Crystal; Case; Functional; Mean density of states in a window of roughly ±0.4 eV centred on E_F [states/eV per atom]
AlNbTe4; sheet; DFT (PBE); 0.419